First-principles data

- LaZnAl in Imm2, -2% biaxial strain in the (001) plane: HSE near-Fermi-level density of states (DOS, window half-width ≈ 0.2 eV) 0.419 states/eV per atom, energy relative to the unstrained structure 7.597 meV atom⁻¹, average in-plane stress (tensile positive) -2.570 GPa
- Nb2TiSi2 in No. 127: GGA-PBEsol near-Fermi-level density of states (DOS, window half-width ≈ 0.2 eV) 0.277 states/eV per atom, Hill shear modulus 132.2 GPa, E_VRH 323.0 GPa, C11 366.0 GPa, C12 102.4 GPa, C13 120.3 GPa
- La2Pd2PBiO2 in No. 99: mBEEF near-Fermi-level density of states (DOS, window half-width ≈ 0.2 eV) 0.480 states/eV per atom
- NiAgZn5 in P4/mmm: mBEEF near-Fermi-level density of states (DOS, window half-width ≈ 0.2 eV) 0.350 states/eV per atom
- Mn2LuSi2 in No. 139: TM near-Fermi-level density of states (DOS, window half-width ≈ 0.2 eV) 0.536 states/eV per atom, electron spin polarization in an energy window around EF -12.12 %, largest atomic spin magnetic moment 1.910 μB
- Ni2CoSi6 in No. 164: SCAN near-Fermi-level density of states (DOS, window half-width ≈ 0.2 eV) 0.144 states/eV per atom
- NiPdLaP2 in No. 119: HSE near-Fermi-level density of states (DOS, window half-width ≈ 0.2 eV) 0.258 states/eV per atom, Hill shear modulus 67.65 GPa, E_VRH 174.8 GPa, C11 210.0 GPa, C12 97.13 GPa, C13 104.3 GPa
- Al4CuIr2 in No. 166, [1-100]–[11-20] shear strain: +0.75%: GGA-PBEsol near-Fermi-level density of states (DOS, window half-width ≈ 0.2 eV) 0.256 states/eV per atom, energy relative to the unstrained structure 0.197 meV atom⁻¹, τ_shear 0.582 GPa
- Pb2GeSn in No. 156, -1.6% biaxial strain parallel to (0001): GGA-PBEsol near-Fermi-level density of states (DOS, window half-width ≈ 0.2 eV) 0.189 states/eV per atom, average in-plane stress (tensile positive) -1.272 GPa
- LuZnAl in Imma: GGA-PBEsol (remark: doubtful: the average over energy may be far from the value at the Fermi level itself, and can even change the other way) near-Fermi-level density of states (DOS, window half-width ≈ 0.2 eV) 0.648 states/eV per atom
- Pd7In in Fm-3m: GGA-PBEsol (remark: doubtful) near-Fermi-level density of states (DOS, window half-width ≈ 0.2 eV) 1.364 states/eV per atom
- NbTiC2 in No. 25: HSE near-Fermi-level density of states (DOS, window half-width ≈ 0.2 eV) 0.553 states/eV per atom, avg. Fermi velocity vF 3.415 10⁵ m/s